## C1 F2 N1 Sc3 (R3m)
r²SCAN+rVV10 results
formation energy per atom: -2.56 eV per atom

## Ge1 Mg1 Sc2 Si1 (Cmmm)
GGA-PBE results
formation energy per atom: -0.69 eV per atom